Simulation summary

Q: What does r²SCAN+rVV10 with HSE06 band edges give for the cubic strontium oxide (100)/K2NiF4-type Ba2ZrS4 (001) heterojunction?
A: The valence band offset of the film with respect to the substrate is -0.643 eV and the conduction band offset of the film with respect to the substrate is 2.77 eV.